DFT results

[r2SCAN+rVV10] fluorinated β-Ga2O3(010), with 11.6 F per nm², ligand transfer F* + AlCl(CH3)2 → Cl* + AlF(CH3)2, which hands Cl to a top Ga atom (originally bonded to 3 F and 2 O; already with 1 Cl in place of as many F), 1.37 nm² cell (remark: not checked against measurements; the surface is metastable, as it has a lower form): energy of the lowest-energy bound state located relative to the separated reactants = -2.96 eV
[r2SCAN+rVV10] fluorinated (0001)-oriented alpha-phase Al2O3, fluorine areal density 10.2×10¹⁴ cm⁻², ligand transfer F* + Al(CH3)3 → CH3* + AlF(CH3)2, which hands CH3 to a top Al atom (originally bonded to 2 O and 2 F), 1.37 nm² surface cell (remark: not checked against measurements; the starting site has a lower form): energy of the lowest-energy bound state located relative to the separated reactants = -2.44 eV, ΔEr from the lowest-energy bound state found to the separated products = 2.00 eV
[HSE06-D3(BJ)//r2SCAN+rVV10] HfF4(100), ligand transfer F* + In(CH3)3 → CH3* + InF(CH3)2, which hands CH3 to a top Hf atom (originally bonded to 6 F), 1.52 nm² cell (remark: not checked against measurements): energy of the lowest-energy bound state located relative to the separated reactants = -1.56 eV, ΔEr from the lowest-energy bound state found to the separated products = 2.53 eV
[ωB97M-V//r2SCAN+rVV10] fluorinated wurtzite ZnO (10-10) surface with an F coverage of 11.9 nm⁻², ligand transfer F* + SiBr(CH3)3 → Br* + SiF(CH3)3, which hands Br to a top Zn atom (originally bonded to 4 F and 1 O), 1.34 nm² surface cell (remark: not checked against measurements; the surface is metastable, as it has a lower form): energy of the lowest-energy bound state located relative to the separated reactants = -1.97 eV, ΔEr from the lowest-energy bound state found to the separated products = 0.81 eV
[rev-vdW-DF2//r2SCAN+rVV10] GaF3(01-12) (5-fold-coordinated site), ligand transfer F* + Ga(CH3)3 → CH3* + GaF(CH3)2, which hands CH3 to a top Ga atom (originally bonded to 5 F), 2.01 nm² surface cell (remark: not checked against measurements): energy of the lowest-energy bound state located relative to the separated reactants = -2.35 eV, ΔEr from the lowest-energy bound state found to the separated products = 2.40 eV
[rev-vdW-DF2//r2SCAN+rVV10] (01-12) surface of InF3, ligand transfer F* + Al(C2H5)3 → C2H5* + AlF(C2H5)2, which hands C2H5 to a top In atom (originally bonded to 6 F), 1.17 nm² surface cell (remark: not checked against measurements): energy of the lowest-energy bound state located relative to the separated reactants = -3.16 eV, ΔEr from the lowest-energy bound state found to the separated products = 2.31 eV
[RPBE//r2SCAN+rVV10] ZnF2(110) with one added ZnF2 unit, ligand transfer F* + Sn(acac)2 → acac* + SnF(acac), which hands acac to the added Zn atom (originally bonded to 5 F), 1.65 nm² cell (remark: not checked against measurements): energy of the lowest-energy bound state located relative to the separated reactants = -1.05 eV, ΔEr from the lowest-energy bound state found to the separated products = 0.27 eV
[HSE06-D3(BJ)//r2SCAN+rVV10] five-coordinate site of α-AlF3(01-12), ligand transfer F* + BBr3 → Br* + BFBr2, which hands Br to a top Al atom (originally bonded to 5 F), 1.92 nm² surface cell (remark: not checked against measurements): energy of the lowest-energy bound state located relative to the separated reactants = -1.57 eV